Calculated properties

According to G0W0@ωB97X-D3(BJ)//ωB97X-D3(BJ), gaseous MgCl(NHMe) (name: chloro(methylamido)magnesium) (remark: not checked against measurements) has a vertical ionization energy from occupied level 2 (counted from the HOMO, degenerate levels as one) of 11.5 eV, a vertical ionization energy from occupied level 3 (counted from the HOMO, degenerate levels as one) of 11.6 eV, a vertical ionization energy from occupied level 4 (counted from the HOMO, degenerate levels as one) of 12.7 eV, a vertical ionization energy from occupied level 5 (counted from the HOMO, degenerate levels as one) of 14.0 eV, a vertical ionization energy from occupied level 6 (counted from the HOMO, degenerate levels as one) of 14.6 eV and a vertical ionization energy from occupied level 7 (counted from the HOMO, degenerate levels as one) of 15.7 eV.
According to G0W0@ωB97X-D3(BJ)//ωB97X-D3(BJ), gaseous SnOBr2 (name: dibromooxotin) (remark: not checked against measurements) has a vertical ionization energy from occupied level 2 (counted from the HOMO, degenerate levels as one) of 11.5 eV, a vertical ionization energy from occupied level 3 (counted from the HOMO, degenerate levels as one) of 11.5 eV, a vertical ionization energy from occupied level 4 (counted from the HOMO, degenerate levels as one) of 11.8 eV, a vertical ionization energy from occupied level 5 (counted from the HOMO, degenerate levels as one) of 12.5 eV, a vertical ionization energy from occupied level 6 (counted from the HOMO, degenerate levels as one) of 12.6 eV and a vertical ionization energy from occupied level 7 (counted from the HOMO, degenerate levels as one) of 13.4 eV.
At the G0W0@ωB97X-D3(BJ)//ωB97X-D3(BJ) level, gaseous MgCp(vinyl) (name: (cyclopentadienyl)(vinyl)magnesium) (remark: not checked against measurements) shows a vertical ionization energy from occupied level 2 (counted from the HOMO, degenerate levels as one) of 9.5 eV, a vertical ionization energy from occupied level 3 (counted from the HOMO, degenerate levels as one) of 13.1 eV, a vertical ionization energy from occupied level 4 (counted from the HOMO, degenerate levels as one) of 13.3 eV, a vertical ionization energy from occupied level 5 (counted from the HOMO, degenerate levels as one) of 13.8 eV, a vertical ionization energy from occupied level 6 (counted from the HOMO, degenerate levels as one) of 13.9 eV and a vertical ionization energy from occupied level 7 (counted from the HOMO, degenerate levels as one) of 14.7 eV.